Computed values

* periclase (magnesium oxide), sodium–boron defect pair (Na(Mg)–B(Mg)), charge +1, spin 1/2, about C1 symmetry, nucleus: Mg with 6 O at 2.05 to 2.15 Å, 2.15 Å from the atom with the most spin: PBEsol on HSE06 geometries (remark: the isotropic part lacks core polarization) ²⁵Mg Fermi contact term a_iso 2.04 MHz, b(²⁵Mg) = (A∥ − a)/2 -0.17 MHz